Computed values

- LaPd₂SbP(1 0 0) (P4/nmm, no. 129), film 6.7 angstroms in thickness: r²SCAN+SOC (remark: doubtful) mean density of states in a window of roughly ±0.2 eV centred on E_F 0.420 states/eV per atom
- NiSeS(0 0 1) (P2₁3, no. 198), film 5.7 angstroms in thickness: LDA mean density of states in a window of roughly ±0.2 eV centred on E_F 0.408 states/eV per atom
- Co3NiCu3 (I4mm): r²SCAN mean density of states in a window of roughly ±0.2 eV centred on E_F 0.725 states/eV per atom, spin polarization ratio near the Fermi energy -60.19 %, highest spin moment of any atom 1.967 μB
- Sc3NiZn2 (P4/mmm), (101) surface, 12.3 Å film: LDA mean density of states in a window of roughly ±0.2 eV centred on E_F 0.846 states/eV per atom
- NaZrS2 (R-3m), (11-20) surface, 9.1 Å film: optB88-vdW mean density of states in a window of roughly ±0.2 eV centred on E_F 0.258 states/eV per atom
- La₅PAs₄(0 1 0) (Immm, no. 71), film 12.2 angstroms in thickness: rev-vdW-DF2 mean density of states in a window of roughly ±0.2 eV centred on E_F 0.052 states/eV per atom
- Ti5Rh4Pt (P4/mmm), (101) surface, 8.6 Å film: r²SCAN+SOC mean density of states in a window of roughly ±0.2 eV centred on E_F 0.933 states/eV per atom
- MgIn2P2 (P63/mmc), (10-10) surface, 6.8 Å film: HSE06 mean density of states in a window of roughly ±0.2 eV centred on E_F 0.631 states/eV per atom
- CrMo₂CN₂(112̄0) (P6̄m2, no. 187), film 7.0 angstroms in thickness: HSE06 mean density of states in a window of roughly ±0.2 eV centred on E_F 0.257 states/eV per atom
- Co₂Si₃(0001) (P3̄m1, no. 164), film 9.3 angstroms in thickness: HLE17 (remark: doubtful: a missing or small moment may come from starting with too little spin, or none) mean density of states in a window of roughly ±0.2 eV centred on E_F 0.739 states/eV per atom
- Hf2PdCu (P4/mmm), (110) surface, 9.2 Å film: PBEsol mean density of states in a window of roughly ±0.2 eV centred on E_F 1.058 states/eV per atom
- Hf5TaRu6 (Immm), (001) surface, 13.6 Å film: PBEsol (remark: doubtful) mean density of states in a window of roughly ±0.2 eV centred on E_F 0.539 states/eV per atom
- Ta₂NbC₃(0 0 1) (Cmcm, no. 63), film 6.7 angstroms in thickness: LDA mean density of states in a window of roughly ±0.2 eV centred on E_F 0.367 states/eV per atom
- SrLa₂Cu₆(101̄0) (P6/mmm, no. 191), film 19.1 angstroms in thickness: PBEsol mean density of states in a window of roughly ±0.2 eV centred on E_F 0.715 states/eV per atom
- Hf₄MnRh₃(1 1 0) (P4/mmm, no. 123), film 6.8 angstroms in thickness: HISS mean density of states in a window of roughly ±0.2 eV centred on E_F 0.425 states/eV per atom, spin polarization ratio near the Fermi energy -1.20 %, highest spin moment of any atom 3.916 μB
- MoCu₄(1 1 0) (I4/mmm, no. 139), film 5.4 angstroms in thickness: HSE06 mean density of states in a window of roughly ±0.2 eV centred on E_F 0.495 states/eV per atom